DFT results

r2SCAN+rVV10 gives a polar o-phase (Pca21) HfO₂ (011) film with 8 layers of metal ions and vacuum on both sides (polar axis c, with 1 × (NH2⁻ added on the positive face and H⁺ added on the negative face) per 37 Å² cell) (remark: not checked against measurements) a mean cation–anion bond length in cation layer 1 (numbered from the positively polarized face) of 2.088 Å, a mean cation–anion bond length in cation layer 2 (numbered from the positively polarized face) of 2.128 Å, a mean cation–anion bond length in cation layer 3 (numbered from the positively polarized face) of 2.134 Å, a mean cation–anion bond length in cation layer 4 (numbered from the positively polarized face) of 2.131 Å, a mean cation–anion bond length in cation layer 5 (numbered from the positively polarized face) of 2.131 Å and a mean cation–anion bond length in cation layer 6 (numbered from the positively polarized face) of 2.129 Å.